According to r²SCAN+rVV10, an isolated C adatom on Ir(100) has a minimum adatom–Ir distance in the ground-state adsorption geometry of 2.03 Å, a height above the topmost atom of the clean surface at the most stable adsorption site of 0.68 Å, a Bader charge in the ground-state adsorption site of -0.61 e and a Hirshfeld spin moment (absolute value) of the adsorbed atom at its global-minimum adsorption site of 0.00 μ_B.